| Formula | Symmetry | System | Theory | Remark | Substitutional energy [eV] |
|---|---|---|---|---|---|
| WFeCo2 | P4/mmm | substitutional Ti on the W site (Ti_{W}), 1-in-8 replacement | GGA-PBEsol | - | -0.85 |
| Ca2AgO6At | R3 | substitutional Te on the At site (Te_{At}), 1-in-4 replacement | GGA-PBEsol | - | -2.65 |
| As2Se3 | C2/m | substitutional C on the As site (C_{As}) (3-fold site), 1-in-12 replacement | r2SCAN+rVV10 | doubtful | 3.28 |
| ordered Mg0.25Cd0.75Te | Amm2 | substitutional As on the Te site (As_{Te}) (next to 2 Cd and 2 Mg), 1-in-16 replacement | r2SCAN+SOC | doubtful: it includes the strain energy of another functional's geometry | 1.75 |
| SnGe4Si | Pm | substitutional Pb on the Sn site (Pb_{Sn}) (next to 3 Ge and 1 Si), 1-in-4 replacement | rev-vdW-DF2 | doubtful: it includes the strain energy of another functional's geometry | 0.62 |
| HgI2Cl | P1 | substitutional Te on the I site (Te_{I}) (site 3 of 4), 1-in-16 replacement | DFT-LDA | doubtful: it includes the strain energy of another functional's geometry | 1.23 |
| Nb5Te4 | I4/m | substitutional Ge on the Nb site (Ge_{Nb}) (12-fold site), 1-in-15 replacement | r2SCAN meta-GGA | doubtful: the cells may differ in a second way, such as a distortion that only some of them made, so their differences needn't come from the stated change | -0.69 |
| stannite-type Cu2ZnGeS4 | - | substitutional Sn on the Zn site (Sn_{Zn}), 1-in-4 replacement | PET-OMAD-S+D3(BJ) (machine-learned potential) | - | 1.69 |